First-principles data

PBEsol+DMFT run on Fe11AgGe4 [P-43m, No. 215] finished: maximum long-time d-shell magnetic moment in the paramagnetic phase = 2.441 Bohr magnetons, largest instantaneous d-shell magnetic moment = 2.669 Bohr magnetons
r2SCAN run on CdGa2SiO6 [P-3m1, No. 164], neutral vacancy on the oxygen sublattice (next to 3 Si), simulation box of 40 atoms finished: average outward breathing displacement of the defect's nearest neighbours = 0.017 Å, displacement d_max of the most displaced host atom = 0.056 Å